First-principles data

Ni<sub>3</sub>CoSi<sub>4</sub> [Pm], double counting: fixed, bands: r2scan, kelvin: 600
functional: r2SCAN+DMFT at 600 K with a fixed double counting, paramagnetic
energy gap from paramagnetic DMFT: 0.0 eV
DFT+DMFT mass enhancement factor: 1.15
DMFT electronic specific heat coefficient per formula unit: 5.0 mJ/(mol K²)
maximum persistent local moment μ<sub>loc</sub> (one Cartesian component, paramagnetic DMFT): 0.07 μB
maximum instantaneous local moment along a single axis (DMFT): 1.28 μB

Sc<sub>2</sub>Zn<sub>2</sub>O<sub>5</sub> [C2/c]
functional: r2SCAN meta-GGA
E<sub>f</sub>: -2.80 eV/atom

FeCu<sub>3</sub>O<sub>6</sub> [Ia-3]
functional: r2SCAN+U
bulk modulus B<sub>0</sub>: 176 GPa

B<sub>5</sub>C<sub>38</sub>N<sub>5</sub> [Cm]
functional: r2SCAN meta-GGA
modulus of rigidity (G): 106 GPa
Young's modulus E: 255 GPa